Simulation summary

Ti₃Pt₃Ge₂Si in #119 was studied in DFT (PBE), where its lattice parameter along the a axis equals 4.211 Å, its unit-cell edge length c equals 17.88 Å, its crystallographic density Dx equals 9.448 g/cm³, its ⟨dNN⟩ equals 2.571 Å, its shortest bond length from Ti to its first coordination sphere equals 2.549 Å and its longest Ti bond length in the first coordination shell equals 2.597 Å.